{"formula": "rhombohedral PtS2", "sg": "R-3m", "case": "2D sheet, 2-layer-thick film", "xc": "rev-vdW-DF2", "cleavage energy [J m-2]": 0.4}
{"formula": "monoclinic MoVSe2Te2", "sg": "Pm", "case": "2D sheet, 2-layer-thick film", "xc": "rVV10", "cleavage energy [J m-2]": 0.5}
{"formula": "monoclinic CoTeI", "sg": "C2/m", "case": "2D sheet, thickness 1 layer", "xc": "DFT (LDA)", "cleavage energy [J m-2]": 0.2}
{"formula": "4H-AgI", "sg": "P63mc", "case": "sheet, 2 layers", "xc": "rVV10", "cleavage energy [J m-2]": 0.3}
{"formula": "orthorhombic PuI3", "sg": "Cmcm", "case": "2D sheet, thickness 1 layer", "xc": "rVV10", "cleavage energy [J m-2]": 0.3}
{"formula": "monoclinic Mo2SSe2Te", "sg": "Cm", "case": "2D sheet, thickness 1 layer", "xc": "r2SCAN+D3(BJ)", "cleavage energy [J m-2]": 0.5}
{"formula": "CdI2-type CaI2", "sg": "P-3m1", "case": "2D sheet, 2-layer-thick film", "xc": "r2SCAN+D3(BJ)", "cleavage energy [J m-2]": 0.2}
{"formula": "monoclinic TiSnPt2Se8", "sg": "Cm", "case": "2D sheet, 3-layer-thick film", "xc": "HSE06+D3", "cleavage energy [J m-2]": 0.3}